First-principles data

transition-state theory on ωB97M-V//PBE0-D3(BJ) run on gas-phase reaction SrCp2 + H2O → SrCp(OH) + CpH (remark: not checked against measurements; the saddle lies below the separated products; the barrier from the reactants' complex may be much higher) finished: common logarithm of the pseudo-unimolecular rate constant in s⁻¹ at 200 °C with the co-reactant at 100 Pa = 0.2, common logarithm of the pseudo-unimolecular rate constant in s⁻¹ at 300 °C with the co-reactant at 100 Pa = 0.6, common logarithm of the pseudo-unimolecular rate constant in s⁻¹ at 400 °C with the co-reactant at 100 Pa = 1.0
B2GP-PLYP-D3(BJ)//ωB97X-D3(BJ) run on the gas-phase dissociative electron attachment e⁻ + ZnH → Zn + H⁻ (remark: not checked against measurements) finished: thermochemical reaction threshold ΔE(0 K) = 0.31 eV